Formula & Space group & Case & Theory & Remark & Result \\
\hline
cubic Al (aluminium) & Fm-3m & adsorbed H* on the (111) facet, unreconstructed stepped (332) surface with 13.1 Å wide terraces separated by close-packed, {111}-microfaceted B steps, one H every 8.5 Å along the step direction & r²SCAN+rVV10 on rescaled PBEsol geometries & this method missed its lab check & binding energy to the step (from its best terrace site to its best step site, positive if it gathers at steps) 0.23 eV; change in the step energy per length (on moving the H from the terrace to the step) -27 meV/Å; log10 of the ratio of its best step site's occupancy to its best terrace site's (dilute Boltzmann estimate at 25 °C) 3.9; log10 of the ratio of its best step site's occupancy to its best terrace site's (dilute Boltzmann estimate at 200 °C) 2.4; log10 of the ratio of its best step site's occupancy to its best terrace site's (dilute Boltzmann estimate at 400 °C) 1.7 \\
cubic TiN (titanium(III) nitride) & Fm-3m & adsorbed N* on the (100) facet, on unreconstructed stepped (501) with 10.5 Å terraces and step edges parallel to [010], one N every 8.4 Å along the step direction & r²SCAN+rVV10 on rescaled PBEsol geometries & this method missed its lab check & binding energy to the step (from its best terrace site to its best step site, positive if it gathers at steps) 2.20 eV; change in the step energy per length (on moving the N from the terrace to the step) -260 meV/Å; log10 of the ratio of its best step site's occupancy to its best terrace site's (dilute Boltzmann estimate at 25 °C) 37.3; log10 of the ratio of its best step site's occupancy to its best terrace site's (dilute Boltzmann estimate at 200 °C) 23.5; log10 of the ratio of its best step site's occupancy to its best terrace site's (dilute Boltzmann estimate at 400 °C) 16.5 \\